First-principles data

atomic hydrogen on the bare TiN(100) surface, adsorbate loading of 0.86 per nm² | rev-vdW-DF2 (remark: the same calculation in r2SCAN+rVV10 missed its lab check) | adsorption energy (negative if bound) -2.19 eV | adsorption energy (against half a free H2 molecule) 0.24 eV
HCHO adsorbed on Si-terminated C49-TiSi2(021) (axes a < c < b) | optB88-vdW//rev-vdW-DF2 (remark: the same calculation in rev-vdW-DF2 missed its lab check on binding energies; the surface itself rearranges) | harmonic free energy of adsorption at 10 Pa (200 °C) -0.60 eV | harmonic free energy of adsorption at 10 Pa (300 °C) -0.34 eV | harmonic free energy of adsorption at 10 Pa (400 °C) -0.07 eV
electrode reaction [Ru(OH)2(H2O)4]⁺ + e⁻ = [Ru(OH)2(H2O)4] in aqueous solution | ωB97M-V/SMD//B3LYP-D4 with 12 explicit outer waters (remark: the method's mean absolute error on like measurements is 0.19 V) | standard reduction potential vs SHE -0.59 V
InMe3 adsorbed on bare Ta(110), coverage 0.81 per nm², reacted: split into InCH3 (on Ta) and 2 × CH3 (on Ta), 2 In-C bonds opened | rev-vdW-DF2 (remark: the same calculation in r2SCAN+rVV10 missed its lab check; other products may be lower) | reactive adsorption energy from the gas (negative if exothermic) -4.20 eV
interstitial H in non-crystalline In-Zn oxide of metal ratio In:Zn = 1:2, +1 charge state, OH with O bonded to Zn (2.02 Å) and In×2 (2.15/2.26 Å), d(H···O) = 1.65 Å to the next O | r2SCAN (remark: a learned potential made the glass; this method's wavenumbers just missed their lab check) | harmonic O-H stretch wavenumber 2963 cm-1 | O-H bond length 1.003 Å | Bader charge of H 0.61 e
AlRe2 (#139), N_{i} defect | r2SCAN | relaxation volume (216-site supercell) 4.7 Å³ | distance from the defect atom to the nearest Al atom 1.82 Å | Bader charge of the N defect atom -1.98 e
lone F ad-atom on Cu(110) | transition-state theory on r2SCAN+rVV10 (remark: this method missed its lab check on barriers) | rate per path of hopping in the easiest direction (25 °C) 5.3e+06 s⁻¹ | rate per path of hopping in the easiest direction (100 °C) 8.7e+07 s⁻¹ | rate per path of hopping in the easiest direction (250 °C) 2.2e+09 s⁻¹ | rate per path of hopping in the easiest direction (400 °C) 1.3e+10 s⁻¹
AlCl2* → AlCl* + Cl* on Ir(111) | r2SCAN+rVV10//rev-vdW-DF2 (remark: this method puts whole depositions too far uphill) | reaction energy (each species adsorbed separately) -0.01 eV
N(CH3)2* -> CH3NCH2* + H* on PtSi(011) with Si termination, in the b < a < c setting | rev-vdW-DF2 (remark: this method missed its lab check) | activation barrier from the adsorbed reactant 0.76 eV
Ti2CN (I41/amd), H trapped at a vacancy of C | RPBE on rescaled r2SCAN geometries (remark: not checked against measurements; the lone vacancy reconstructs, with one N atom moved from its own site to a site of C) | log10 of the vacancies per host atom needed to trap half of the H (100 °C) -28.7 | log10 of the vacancies per host atom needed to trap half of the H (400 °C) -16.0 | log10 of the vacancies per host atom needed to trap half of the H (800 °C) -10.1
a regular O atom near the interface of amorphous Al2O3 on bixbyite In2O3(001), 1.1 Å into the amorphous Al2O3 from interface 2, total charge +1, reaction: O-H → H on another O, sought towards the channel's middle | HISS + transition-state theory with a kT/h prefactor (remark: one path at one site in one model; not checked against measurements) | log10 of the zero-point-corrected forward rate per second (at 125 °C) 10.3 | log10 of the zero-point-corrected forward rate per second (at 400 °C) 11.6 | log10 of the zero-point-corrected reverse rate per second (at 125 °C) 9.2 | log10 of the zero-point-corrected reverse rate per second (at 400 °C) 10.9
isolated slab with 6 metal-atom layers built from bulk P21/c Hf0.5Zr0.5O2 in the (100) orientation, Hf/Zr alternating plane by plane, after adsorption of 2 H2O per side per 27 Å² cell | PBEsol on r2SCAN+rVV10 geometries (remark: not checked against measurements; sensitive to the arrangement of H) | magnitude of the difference between its faces' vacuum levels 0.00 eV
beta-N4Si3, Al_{Si}-C_{N}, charge +1, spin 1/2, on the N site with 3 Si at a mean 1.73 Å, about C1 symmetry, nucleus: Si with 4 N at 1.67 to 1.96 Å, 2.86 Å from the atom with the most spin | r2SCAN on HSE06 geometries (remark: the isotropic part lacks core polarization) | isotropic ²⁹Si hyperfine coupling a -31.8 MHz | axial ²⁹Si hyperfine coupling b (A∥ = a + 2b) -3.67 MHz
bare (111)-oriented rhodium surface, surface Rh atom (bonded to 9 Rh, and to 2 C of the adsorbate; 0.2 Å above the adsorbate-free surface's top heavy atom; one of 2 alike) beside reacted dicobalt hexacarbonyl tert-butylacetylene (split into C10H10Co2O4 (on Rh) and 2 × CO (on Rh)), coverage = 1.01/nm2 | RPBE ΔSCF on r2SCAN+rVV10 geometries (remark: its lab check passed, but had no case like this; other products may be lower) | core-level Rh 3d5/2 binding energy (from the Fermi level, calibrated to one measured line) 307.01 eV | core-level Rh 3d5/2 binding-energy shift (relative to the substrate's own line) -0.21 eV
the gas-phase dissociation ReO(OH) → ReO + OH | PBE0-D3(BJ)//ωB97X-D3(BJ) (remark: not checked against measurements; a ground state's spin is unsure; lacks the spin-orbit correction) | bond dissociation energy at 0 K 5.03 eV
EtSH adsorbed on a free monolayer of h-BN, coverage 0.74 × 10¹⁴ cm⁻², molecular state | r2SCAN+rVV10 | net Bader charge on the adsorbate -0.01 e | vacuum level shift on adsorption 0.18 eV
InGaZnO4 in the amorphous phase, O atom (of a hydroxyl; neighbours Ga at 1.95 Å (which has 4 O), In at 2.31 Å (5 O), In at 2.37 Å (5 O); H at 0.983 Å; 0.98 Å from the defect) at interstitial H (charge +1; as a hydroxyl; nearest metals Ga at 2.4 Å, Ga at 2.6 Å, In at 2.7 Å, In at 2.8 Å and In at 2.8 Å) | r2SCAN (remark: not checked against measurements; a learned potential made the glass; without the cell's charged background, about 0.2 eV higher per unit of positive charge; with the core hole its sign may differ) | initial-state O 1s binding-energy shift (relative to its element's mean in the defect-free film) 1.31 eV | initial-state O 1s binding-energy shift (relative to the same atom without the defect) 1.68 eV
the asymmetric 81° grain boundary (5 -2 2)/(-9 5 -6) in L10 TiAl | PBEsol (remark: not checked against measurements; sensitive to the k-points) | grain boundary energy 1.05 J/m²
NaAuSn (Pnma), r2SCAN structure, axes b < a < c | HSE06 + Boltzmann transport with a constant relaxation time (remark: the same calculation in r2SCAN missed its lab check on Hall coefficients for a constant mean free path) | ordinary weak-field Hall coefficient at 295 K (negative if electron-like) (field along a) 0.528 ×10⁻¹⁰ m³/C | ordinary weak-field Hall coefficient at 295 K (negative if electron-like) (field along b) -2.27 ×10⁻¹⁰ m³/C | ordinary weak-field Hall coefficient at 295 K (negative if electron-like) (field along c) -5.94 ×10⁻¹⁰ m³/C | ordinary weak-field Hall coefficient at 295 K (negative if electron-like) (averaged over directions) -2.56 ×10⁻¹⁰ m³/C
bare (0001)-oriented cobalt surface, ordered monolayer of the alkyne C14H26 (R-C≡CH → RCC* + ½ H2, R = dodecyl), molecules packed at 5.44 per nm², 2 to a cell | r2SCAN+rVV10 on rev-vdW-DF2 geometries (remark: not checked against measurements; uncertain by about 0.2 μB) | change in the ferromagnetic slab's spin moment on coating -0.5 μB per molecule
the reaction CH3CCHC(CH3)O* → CH3CCHC(CH2)O* + H* on Mo(110) | rev-vdW-DF2 (remark: this method missed its lab check) | activation barrier from the adsorbed reactant 0.53 eV
the aqueous equilibrium [SiF4(OH)]⁻ + HF ⇌ [SiF5(H2O)]⁻ | PBE0-D3(BJ)/SMD//B3LYP-D4 with no outer waters (remark: not checked against measurements, and ωB97M-V/SMD's mean absolute error on binding constants is 8.1 log units) | log10 of the equilibrium constant at 25 °C 3.3
Be3Ta (#166), structure optimized with r2SCAN | LAK + Boltzmann transport with a constant relaxation time (remark: the same calculation in r2SCAN missed its lab check on Hall coefficients for a constant mean free path; the mean Hall coefficient's sign depends on the scattering that is assumed) | ordinary weak-field Hall coefficient at 295 K (negative if electron-like) (field along a) 3.88 ×10⁻¹⁰ m³/C | ordinary weak-field Hall coefficient at 295 K (negative if electron-like) (field along c) -1.19 ×10⁻¹⁰ m³/C | ordinary weak-field Hall coefficient at 295 K (negative if electron-like) (averaged over directions) 2.19 ×10⁻¹⁰ m³/C
an adatom of Y on free-standing monolayer 2H-MoS2 | r2SCAN+rVV10 (remark: the same atoms are lower as another defect; such values missed their lab check) | transition level above valence band (+1/0) 1.19 eV | transition level below conduction band (+1/0) 0.58 eV | transition level relative to the vacuum level (+1/0) -4.97 eV | transition level above valence band (0/-1) 2.02 eV | transition level below conduction band (0/-1) -0.26 eV | transition level relative to the vacuum level (0/-1) -4.14 eV